DFT results

Q: What does MGGAC give for 2H-SeZn?
A: The hole mass (harmonic mean over directions) is 0.394 m_e.
When SeZn (zincblende, F-43m) is measured, the hole mass is 0.6 m_e.

Task: estimate the r2SCAN+D3(BJ) result for GeMgO$_3$ in No. 11.
Answer: hole mass (harmonic mean over directions) 3.547 m_e

Q: What does r2SCAN give for FeSbTe in No. 14?
A: The hole mass (harmonic mean over directions) is 0.713 m_e.

Task: estimate the r2SCAN+D3(BJ) result for BGaN$_2$ in No. 187 (at 2 GPa) (remark: doubtful).
Answer: hole mass (harmonic mean over directions) 0.512 m_e

Task: estimate the r2SCAN result for LaO$_6$SbSn in No. 163 (remark: doubtful).
Answer: hole mass (harmonic mean over directions) 2.854 m_e

Q: What does PBEsol give for Tl2SnBr6 in Fm-3m (on the lattice of Tl2SnCl6) (remark: doubtful)?
A: The hole mass (harmonic mean over directions) is 0.855 m_e.

Task: estimate the r2SCAN result for K2RuO2F4 in C2/m (remark: doubtful).
Answer: hole mass (harmonic mean over directions) 7.118 m_e

Q: What does AM05 give for AlInNa$_2$Se$_4$ in No. 82?
A: The hole mass (harmonic mean over directions) is 0.607 m_e, the shear modulus (Hill average) is 9.19 GPa, the Young's modulus (Hill average) is 24.59 GPa, the elastic constant C11 is 51.32 GPa and the elastic constant C12 is 20.59 GPa.

Q: What does mBJ give for AlCu$_2$InO$_4$ in No. 10 (remark: doubtful)?
A: The hole mass (harmonic mean over directions) is 1.377 m_e.

Q: What does PBEsol give for MgZn4Se2Te3 in R3m?
A: The hole mass (harmonic mean over directions) is 0.228 m_e.

Task: estimate the WC result for CaF$_6$Ti in No. 225 (-1% biaxial strain in the (001) plane) (remark: doubtful).
Answer: hole mass (harmonic mean over directions) 4.707 m_e

Task: estimate the GFN1-xTB (tight binding) result for As$_5$B$_6$Sb in No. 8 (+1% biaxial strain in the (001) plane).
Answer: hole mass (harmonic mean over directions) 0.198 m_e, energy relative to the unstrained cell 2.643 meV/atom and mean in-plane stress, positive in tension 3.058 GPa

Q: What does rev-vdW-DF2 give for PbS in Cmcm (at 2 GPa)?
A: The hole mass (harmonic mean over directions) is 0.189 m_e and the median energy of the optical transitions is 2.974 eV.
In experiments on PbS (Fm-3m) at ambient pressure, the hole mass is 0.1 m_e.

Q: What does PBEsol give for AgBi2S3Cl in P21/m (-1% biaxial strain in the (001) plane)?
A: The hole mass (harmonic mean over directions) is 0.492 m_e, the energy relative to the unstrained cell is 1.122 meV/atom and the mean in-plane stress, positive in tension is -0.690 GPa.

Task: estimate the vdW-DF result for B$_3$Ca$_5$FO$_9$ in No. 8 (remark: doubtful).
Answer: hole mass (harmonic mean over directions) 3.040 m_e

Task: estimate the PBEsol result for Lu3CuSiSe7 in P63.
Answer: hole mass (harmonic mean over directions) 0.621 m_e

Task: estimate the SOGGA11 result for Hg$_4$Pb$_2$SSe$_5$ in No. 156.
Answer: hole mass (harmonic mean over directions) 1.936 m_e

Task: estimate the r2SCAN+rVV10 result for Bi$_2$S$_3$Te$_3$Y$_2$ in No. 6.
Answer: hole mass (harmonic mean over directions) 0.532 m_e

Task: estimate the PBEsol result for As$_2$CaO$_8$Sn in No. 12 (remark: doubtful).
Answer: hole mass (harmonic mean over directions) 2.035 m_e

Q: What does rev-vdW-DF2 give for IrAlCl6 in C2/m (remark: doubtful)?
A: The hole mass (harmonic mean over directions) is 2.804 m_e.

Q: What does HSE06 give for Cu$_2$NaS$_4$V in No. 111 (remark: doubtful)?
A: The hole mass (harmonic mean over directions) is 0.758 m_e.

Task: estimate the GLLB-SC result for Mg$_2$SSe in No. 115 (-3% uniaxial strain along [100], other dimensions held) (remark: doubtful).
Answer: hole mass (harmonic mean over directions) 0.703 m_e

Q: What does PBEsol give for Al2TiO5 in Pnnm (+3% biaxial strain in the (010) plane) (remark: doubtful)?
A: The hole mass (harmonic mean over directions) is 3.242 m_e.

Q: What does HSE06 give for Li$_2$MgS$_4$Si in No. 82 (-1% biaxial strain in the (001) plane) (remark: doubtful)?
A: The hole mass (harmonic mean over directions) is 1.432 m_e.